{"compound": "amorphous-phase HfO2, θ(F) = 6.7 nm⁻²", "system": "top Hf atom (originally bonded to 5 F and 1 O) carrying 1 I (the surface has 1 F fewer), 1.19 nm² supercell", "method": "r²SCAN+rVV10", "remark": "one patch of a glass that a learned potential made; the surface is metastable, as it has a lower form", "Bader charge of the Hf atom [e]": 2.81, "Δz(Hf), outward positive [Å]": 0.01, "shortest Hf-surface bond distance, d_min [Å]": 2.01, "number of unbroken bonds between the Hf atom and the surface": 5}